crystal; space group; case; functional; remark; result
H₂S/zb-ZnS(110) (one molecule per top-layer Zn, 1/3 dissociated into SH and H); -; band of the antisymmetric deformation of CH3 bonded to Si (6 modes per cell) at the reacting site after the step S-H* + SiMe3(NMe2) → S-SiMe3* + HNMe2, slab model with a cell area of 1.2 nm²; rev-vdW-DF2; "not checked against measurements; the product may have lower forms"; infrared band strength per cell for out-of-plane polarisation 7.7 km/mol
N1 Nb1; P6̄m2; silver diffusing by the vacancy mechanism, N sublattice, paired with V_N, rich limits at the elemental references or the onset of spontaneous vacancy formation, other compounds not considered; RPBE on r2SCAN geometries; "the same calculation in r2SCAN missed its lab check; an upper bound; diffusion in real samples may be far faster"; "diffusion activation energy at the equilibrium vacancy concentration under Nb-rich conditions 3.82 eV; diffusion activation energy at the equilibrium vacancy concentration under N-rich conditions 5.73 eV"
near-interface V_O, monoclinic HfO₂(001) on amorphous SiO₂; -; 5.9 Å into the monoclinic HfO2 from interface 2, total charge +1, reaction: H in the O vacancy → the vacancy + H on a nearby anion; hybrid DFT (HSE06); "one path at one site in one model; not checked against measurements"; Ea (forward) 3.23 eV
luzonite Ga₃AlAs₄; -; cadmium at the aluminum position, alloy with an ordered atomic arrangement; r2SCAN with HSE06 band edges; "may be too deep; only probably shallow; this method missed its lab check"; "(0/-) level relative to the valence band maximum 0.14 eV; (0/-) level's depth below the conduction band minimum 1.53 eV"
reaction Ru(CH2CHCHCH2)(PhEt)* + O* → Ru(CH2CHCCH2)(PhEt)* + OH* on Ru(10-15) precovered with 5.9 O per nm²; -; 1.69 nm² cell, PhEt: ethylbenzene; rev-vdW-DF2; "the layer rearranges into a higher form than its reference, and a lower one may exist; the search may have missed a lower arrangement of the layer"; "C–H distance in the transition state, breaking bond 1.48 Å; forming H-O bond distance at the TS 1.29 Å; modulus of the imaginary harmonic frequency of the transition structure on a rigid slab 1644 cm-1; total net Bader charge of the adsorbed species in the TS geometry -0.86 e; ZPE(TS) − ZPE(reactant state) -0.15 eV"
amorphous Ga-Zn oxide (Ga:Zn = 5:1); -; "Ga atom (bonded to 5 O; 2.03 Å from the defect) at an O vacancy holding one H (charge +1; as H on metal; the missing O was bonded to 3 Ga; nearest metals Ga at 1.8 Å, Ga at 1.8 Å, Ga at 2.0 Å, Zn at 2.9 Å and Ga at 3.0 Å)"; HSE06 on r2SCAN geometries; "such values missed their lab check; a learned potential made the glass"; ⁷¹Ga quadrupolar coupling constant C_Q -15.5 MHz
otherwise H-covered Ge(001)-2×1; -; "reaction Si2H6(g) → SiH3* + SiH3* (dissociative adsorption; SiH3 goes to the Ge atom and SiH3 to the Sn atom) at neighbouring atoms of two dimers in one row (bare Ge and bare Sn), 2.56 nm² cell"; r2SCAN+rVV10; -; "length of the newly formed Si-Ge bond in the product 2.37 Å; length of the newly formed Si-Sn bond in the product 2.58 Å"
BP (F-43m) with Sn on 6.25% of the B sites (2.7×10²¹ cm⁻³); -; periodic array of neutral dopants, at the undoped r2SCAN lattice, no spin-orbit coupling; LAK on r2SCAN geometries; not checked against measurements; "electron Fermi energy (EF − Ec) from the unperturbed host band structure at the same carrier concentration 0.460 eV; D(EF) for rigid bands of the pure host at matched electron density 9.4e+21 per eV per cm³"
complex of one oxygen vacancy and 2 hydrogen atoms near the interface of HfO₂ on GaN(0001); -; 0.8 Å into amorphous HfO₂ from interface 1 (Ga face, (0001), of GaN); DFT (r2SCAN); "one site in one model; the passivant doesn't stay bonded at the defect; includes a wider rearrangement of the stack; the same calculation in HSE06 missed its lab check"; (+4/+2) charge transition level above the VBM of GaN 0.44 eV
gas-phase addition W((CH3)3CN)2(N(CH3)2)2 + H2 → WH((CH3)3CNH)((CH3)3CN)(N(CH3)2)2; -; -; transition-state theory with Eckart tunneling on ωB97M-V//ωB97X-D3(BJ); "not checked against measurements; may be far slower at low pressure"; "log10 of the per-collision reaction probability at 100 °C in the high-pressure limit -24.5; log10 of the per-collision reaction probability at 200 °C in the high-pressure limit -20.4; log10 of the per-collision reaction probability at 300 °C in the high-pressure limit -17.6; log10 of the per-collision reaction probability at 400 °C in the high-pressure limit -15.6"
scission of a ring bond in cyclo[CCCHCHCHCH]*, yielding CCHCHCHCHC*, on Pt(111); -; -; harmonic transition-state theory on RPBE//rev-vdW-DF2; -; "log10 of the forward rate constant in s⁻¹ at 200 °C -1.0; log10 of the forward rate constant in s⁻¹ at 300 °C 1.5; log10 of the forward rate constant in s⁻¹ at 400 °C 3.2; lg(k_rev/s⁻¹) at 300 °C 0.8"
V_In defect in the interface region of Al₂O₃ on In₀.₅Ga₀.₅As(110); -; 7.0 Å into In₀.₅Ga₀.₅As from interface 2, lower (110) face of In₀.₅Ga₀.₅As against Al₂O₃, site bonded to 4 As; DFT (r2SCAN); "one site in one model; the defect moves or rebonds away from this site; the same calculation in HSE06 missed its lab check"; "effective correlation energy U for defect charge q = +2 -0.58 eV; effective correlation energy U for defect charge q = +1 0.92 eV; effective correlation energy U for defect charge q = 0 -0.42 eV"